regular Si-Si bond with added H and OH near the interface of nitrided SiO2 on Si(001), 1.2 Å into the Si from interface 1 / TASK (remark: one site in one model; a metastable level in HSE06; a lower structure may be missing; includes a wider rearrangement of the stack; the same calculation in HSE06 missed its lab check) / ε(+2/+1) − E_VBM, Si: 0.86 eV
gaseous IrMeCl3, name: trichloro(methyl)iridium / binary-encounter-Bethe (BEB) theory on Hartree-Fock orbitals with an ωB97M-V threshold (remark: not checked against measurements; Hartree-Fock's electronic state may differ from DFT's) / total ionization cross section at an incident electron energy of 10 eV: 0.0360 Å² / total ionization cross section at an incident electron energy of 12 eV: 0.245 Å² / total ionization cross section at an incident electron energy of 15 eV: 1.67 Å² / total ionization cross section at an incident electron energy of 20 eV: 5.44 Å² / total ionization cross section at an incident electron energy of 30 eV: 10.8 Å² / total ionization cross section at an incident electron energy of 50 eV: 15.4 Å²
titanium aluminide in No. 123, bound P–vacancy pair, with the vacancy on the Ti site, / DFT (r2SCAN) (remark: not checked against measurements; run without spin, though r2SCAN would give the crystal moments) / common logarithm of the vacancy content per matrix atom that puts half of the P in P–vacancy complexes at 100 °C: -47.9 / common logarithm of the vacancy content per matrix atom that puts half of the P in P–vacancy complexes at 400 °C: -27.5 / common logarithm of the vacancy content per matrix atom that puts half of the P in P–vacancy complexes at 800 °C: -18.1
InGaZnO₄ (amorphous, low density, 4.75 g/cm³), In atom (bonded to 6 O; 3.85 Å from the defect) at interstitial H (charge -1; as H on metal; nearest metals In at 1.7 Å, Zn at 3.2 Å, Ga at 3.4 Å, Ga at 3.7 Å and Zn at 3.8 Å) / LAK on r2SCAN geometries (remark: such values missed their lab check, which had only other elements; a learned potential made the glass; usually not the lowest form at this charge) / indium-115 quadrupolar coupling C_Q: 380 MHz
elementary step *MoOF₄ + *SiH₃ → *MoOF₃ + *SiH₃F on the Mo(110) surface / harmonic transition-state theory on r2SCAN+rVV10//rev-vdW-DF2 (remark: the same calculation in rev-vdW-DF2 missed its lab check on barriers) / log10 of the forward rate constant in site⁻¹ s⁻¹ at 200 °C and unit coverages: 8.1 / log10 of the forward rate constant in site⁻¹ s⁻¹ at 300 °C and unit coverages: 8.9 / log10 of the forward rate constant in site⁻¹ s⁻¹ at 400 °C and unit coverages: 9.5 / log10 of the backward rate constant in site⁻¹ s⁻¹ at 300 °C and unit coverages: 2.5
H atom transfer from adsorbed AlH₃Cl to the Al-terminated θ-CuAl₂(001) surface, leaving AlH₂Cl* / harmonic transition-state theory on r2SCAN+rVV10//rev-vdW-DF2 (remark: the same calculation in rev-vdW-DF2 missed its lab check on barriers) / log₁₀ of the forward rate constant kf (s⁻¹) at 200 °C: 7.5 / log₁₀ of the forward rate constant kf (s⁻¹) at 300 °C: 8.7 / log₁₀ of the forward rate constant kf (s⁻¹) at 400 °C: 9.5 / log10 of the backward rate constant in site⁻¹ s⁻¹ at 300 °C and unit coverages: 10.7
gas-phase ion-pair formation e⁻ + NiPr → iPr⁻ + N⁺ + e⁻, parent molecule: isopropylnitrene / ωB97M-V//ωB97X-D3(BJ) (remark: not checked against measurements) / reaction threshold energy from thermochemistry at 0 K: 17.96 eV
polar orthorhombic (Pca21) Hf0.5Zr0.5O2 with Lu on 6.25% of the cation sites and compensating vacancies on 1.56% of the O sites, (111) film at +2% biaxial strain, one quasi-random Hf15Zr15Lu2O63 cell / DFT (PBEsol) (remark: not checked against measurements) / cell parameter a: 5.288 Å / b-axis length: 5.086 Å / c-axis lattice constant: 5.114 Å
the reaction CH2NC* → CH2* + CN* on Co/Si-terminated CoSi(100) / harmonic transition-state theory on rev-vdW-DF2 (remark: this method missed its lab check on barriers) / log₁₀ of the forward rate constant kf (s⁻¹) at 200 °C: 3.1 / log₁₀ of the forward rate constant kf (s⁻¹) at 300 °C: 4.9 / log₁₀ of the forward rate constant kf (s⁻¹) at 400 °C: 6.2 / log10 of the backward rate constant in site⁻¹ s⁻¹ at 300 °C and unit coverages: 4.5
In-Ga-Zn oxide (amorphous, 4:2:3 metal atomic ratio), In atom (bonded to 4 O and 1 H; to 6 O without the defect; 2.16 Å from the defect) at an O vacancy holding two H (charge +2; as one H on metal and a hydroxyl; the missing O was bonded to 4 In; nearest metals In at 2.1 Å, In at 2.3 Å, In at 2.6 Å, In at 2.6 Å and In at 3.3 Å) / HSE06 on r2SCAN geometries (remark: such values missed their lab check, which had only other elements; a learned potential made the glass) / indium-115 quadrupolar coupling C_Q: 372 MHz
B-precovered Ir(111) (21.3 B per nm²) with adsorbed BH₃, 1.03 nm² cell / RPBE//rev-vdW-DF2 (remark: the same calculation in rev-vdW-DF2 missed its lab check on clean surfaces; the surface itself rearranges; the search may have missed a lower arrangement of the layer) / E_ads (negative if bound): -1.78 eV / ΔΔE_ads vs. clean surface (positive = weaker binding): 0.37 eV
the 180° domain wall on (31-40) in wurtzite MgSe, an IDB* with a kink every 3½ cells, whose step moves those kinks / r2SCAN+rVV10 (remark: not checked against measurements; small changes of the gap are unreliable) / calculated band gap (of a single domain, on the supercell's k-mesh): 3.33 eV / calculated band gap (with the walls, on the supercell's k-mesh): 3.28 eV / valence-band edge shift with respect to the single domain: 0.07 eV / conduction band minimum relative to that of a single domain: 0.02 eV
an isolated pair of neutral Al and Cr atoms, lowest electronic state found, relative to the separate atoms / scalar-relativistic ωB97M-V (remark: not checked against measurements) / energy relative to the separated atoms at R = 0.45 Å: 893.4 eV / energy relative to the separated atoms at R = 0.5 Å: 659.3 eV / energy relative to the separated atoms at R = 0.6 Å: 388.3 eV / energy relative to the separated atoms at R = 0.7 Å: 247.6 eV / energy relative to the separated atoms at R = 0.8 Å: 162.0 eV / energy relative to the separated atoms at R = 0.9 Å: 103.8 eV
cubic boron arsenide in No. 216, phosphorus substituting for boron, charge +2, no free-carrier scattering, 1e20 defects/cm³ / PBEsol (partly with r2SCAN force constants) + T-matrix and Boltzmann transport (remark: the same calculation in r2SCAN missed its lab check on dopants that give free carriers; from a small supercell, whose images affect the defect strongly) / κ_lat at 300 K with the defects modeled as pure mass disorder: 696 W/(m K) / lattice thermal conductivity at 300 K with defect scattering from force-constant changes only: 297 W/(m K)
(2×2)-O/Ru(0001) (0.25 ML, hcp hollow), surface Ru atom (bonded to O and 9 Ru, and to Pt of the adsorbate; 1.1 Å below the adsorbate-free surface's top heavy atom; one of 2 alike) beside the adsorbed product of the step Pt(MeCp)Me3 → Pt(MeCp)Me2* + Me*, coverage 0.99 per nm² / RPBE ΔSCF on r2SCAN+rVV10 geometries (remark: its lab check passed, but had no case like this; the product may have lower forms) / binding energy of the Ru 3d5/2 photoemission line (zero at the Fermi level, calibrated using one measured line): 280.18 eV / Ru 3d5/2 BE shift from the substrate signal: 0.18 eV
gaseous TiCpH3, name: (cyclopentadienyl)trihydridotitanium / ωB97X-D3(BJ) / E_ZPE: 2.821 eV
an isolated pair of neutral S and Ba atoms, lowest electronic state found, classical scattering by the repulsive part of the potential, by centre-of-mass energy / scalar-relativistic LDA (remark: not checked against measurements) / diffusion cross-section Q⁽¹⁾ at E = 100 eV: 4.70 Å² / diffusion cross-section Q⁽¹⁾ at E = 300 eV: 2.79 Å² / diffusion cross-section Q⁽¹⁾ at E = 1000 eV: 1.36 Å² / diffusion cross-section Q⁽¹⁾ at E = 3000 eV: 0.654 Å²
gas-phase insertion TiCpCl3 + SiH2 → Ti(SiH2Cl)CpCl2 / CCSD(T)//ωB97X-D3(BJ) (remark: the same calculation in ωB97M-V missed its lab check on transition metals' reaction enthalpies) / enthalpy of reaction at 298 K: -184.8 kJ/mol
ytterbium-doped wurtzite GaN (33.3% of cation sites), stress-free, one quasi-random Ga32Yb16N48 cell / DFT (PBEsol) (remark: not checked against measurements) / stiffened longitudinal acoustic velocity along c: 5.57 km s⁻¹
polar orthorhombic ZrO₂ containing Ge on 6.25% of cation sites and uncompensated V_O on 3.12% of O sites, stress-free, one quasi-random Zr30Ge2O62 cell, uniform polarization reversal with oxygen crossing the cation planes, through Pbcm / DFT (LDA) (remark: the same calculation in r2SCAN+rVV10 missed its lab check; real films switch at far lower fields) / Ec,int from the path's maximum slope, forward direction: 12.9 MV/cm / backward-switching intrinsic Ec, from the steepest gradient of the energy–polarization path: 13.0 MV/cm
theta-alumina, pair made of an aluminum-site vacancy and hydrogen in an interstitial position, in its lowest form at each charge / hybrid DFT (HSE06) (remark: the supercell may bias an open shell's anisotropy; not checked against measurements) / P_min (q = -1, EF at VBM), lowest principal value of the elastic dipole tensor Pij (P > 0 for expansion): -12.9 eV / middle of the three eigenvalues of the elastic dipole P, charge state q = -1, Fermi level pinned at the VBM, P > 0 for expansion: -4.1 eV / highest principal component of the elastic dipole tensor, P_max (charge state -1, Fermi level at the valence band maximum, positive for expansion of the host): 8.2 eV
rutile TiO2 with 1 Zr for Ti in 8 formula units, (110) film at -2% biaxial strain, space group Imm2, the ideal rutile cell's axes a ≤ b, single domain at 0 K and fixed strain / DFT (PBEsol) (remark: the same calculation in r2SCAN+rVV10 missed its lab check; for one orientation of the dopants; the field probably drives it into or near another form; undoped rutile TiO2 comes out much too soft) / effective dielectric constant perpendicular to the film plane over a ±1 MV/cm field range: 271 / change in out-of-plane polarization from 0 to 1 MV/cm, for the stiffer sign of the field: 21.49 μC/cm² / capacitive energy density at 1 MV/cm (E ⊥ film plane, stiffer bias direction): 12.27 J/cm³
near-surface diffusion of C deeper into Ni/Si-terminated NiSi(111), axes b < a < c, 1.3 C atoms/nm², from its most stable site on the surface to that up to 2.15 Å deep / rev-vdW-DF2 (remark: not checked against measurements; the saddle leads to a state with a displaced host atom) / overall classical barrier height (ZPE excluded): 1.63 eV / ΔZPE‡: -0.05 eV / prefactor of the rate constant at 300 °C: 1.1e+13 s⁻¹
m-HfO₂ (111) slab in vacuum (P21/c, 5 cation layers), in-plane lattice relaxed, with areas as cut, bare / r2SCAN+rVV10 (remark: not checked against measurements) / mean cation–anion bond length in cation layer 1 (numbered from the surface, average of the two faces): 2.093 Å / mean cation–anion bond length in cation layer 2 (numbered from the surface, average of the two faces): 2.112 Å / mean cation–anion bond length in cation layer 3 (numbered from the surface, average of the two faces): 2.112 Å
adlayer of atomic P on Ru/Si-terminated CsCl-type RuSi(110), 0.97 nm² cell / rev-vdW-DF2 / work function Φ at 16.5 nm⁻²: 4.75 eV / average net Bader charge on each adsorbate at 16.5 nm^-2: -0.13 e
elementary step CH₃CH(CH₂)CH₃* → CH₃C(CH₂)CH₃* + H* at the Al/Ni-terminated (110) surface of NiAl / harmonic transition-state theory on optB88-vdW//rev-vdW-DF2 (remark: the same calculation in rev-vdW-DF2 missed its lab check on barriers) / log₁₀ of the forward rate constant kf (s⁻¹) at 200 °C: 7.2 / log₁₀ of the forward rate constant kf (s⁻¹) at 300 °C: 8.2 / log₁₀ of the forward rate constant kf (s⁻¹) at 400 °C: 8.9 / log10 of the backward rate constant in site⁻¹ s⁻¹ at 300 °C and unit coverages: 5.4
4H-SiC in P63mc, La on C's site, on the 2b site with 4 Si neighbours at a mean 1.88 Å / hybrid DFT (HSE06) / dNN(La–Si) at q = +1: 2.60 Å / off-center distance of the La dopant, charge state +1: 0.69 Å / dNN(La–Si) at q = 0: 2.60 Å / off-center distance of the La dopant, charge state 0: 0.71 Å / dNN(La–Si) at q = -1: 2.63 Å / off-center distance of the La dopant, charge state -1: 0.69 Å
tungstenite (tungsten disulfide) in No. 194, gallium substituting for tungsten / DD-RSH-CAM / dNN(Ga–S) at q = 0: 2.43 Å / off-center distance of the Ga dopant, charge state 0: 0.05 Å / dNN(Ga–S) at q = -1: 2.41 Å / off-center distance of the Ga dopant, charge state -1: 0.03 Å / dNN(Ga–S) at q = -2: 2.41 Å / off-center distance of the Ga dopant, charge state -2: 0.04 Å
gaseous PdO2⁻, doublet, anion of: palladium dioxide / r2SCAN-D4//ωB97X-D3(BJ) (remark: a ground state's spin is unsure) / quartet-state electronic energy with respect to the doublet state: -0.05 eV
an isolated pair of neutral K and I atoms, lowest electronic state found, relative to the separate atoms / scalar-relativistic MP2 (remark: not checked against measurements) / energy relative to the separated atoms at R = 1.5 Å: 31.06 eV / energy relative to the separated atoms at R = 1.6 Å: 22.26 eV / energy relative to the separated atoms at R = 1.8 Å: 10.85 eV / energy relative to the separated atoms at R = 2 Å: 4.134 eV / energy relative to the separated atoms at R = 2.2 Å: 0.269 eV / energy relative to the separated atoms at R = 2.4 Å: -1.846 eV
CH₃CH(C)NCHCNC(CH₂)CH₂* dissociation to CH₃CH(C)NCHCNC(CH)CH₂* + H* at the (111) surface of nickel / r2SCAN+rVV10//rev-vdW-DF2 (remark: the same calculation in rev-vdW-DF2 missed its lab check) / activation energy from the adsorbed reactant: 1.20 eV
germanium in No. 227, P_Ge at the 30° Shockley partial, Burgers vector 1/6⟨112⟩, line along ⟨110⟩, glide plane (111), core structure: glide set, with its core atoms paired along the line, one defect per 16.1 Å of line / HSE06 on r2SCAN geometries (remark: the same calculation in r2SCAN missed its lab check in Si; an electronic state is unsure) / defect–dislocation binding energy at EF = EV + 0.11 eV, positive for attraction: 0.30 eV / defect–dislocation binding energy at EF = EV + 0.61 eV, positive for attraction: 0.30 eV